Calculated properties

divanadium nitride (V2N) (P-31m), Rh impurity, element-rich limits at μi = μi(pure element) or where a vacancy formation energy reaches zero, other compounds neglected by DFT (r2SCAN) (remark: this method missed its lab check) -> equilibrium activation energy Q for diffusion via V vacancies in the V-rich limit, measured from its lowest-energy site 4.97 eV, equilibrium activation energy for diffusion by the V vacancy mechanism, relative to its most stable site (N-rich limit) 3.33 eV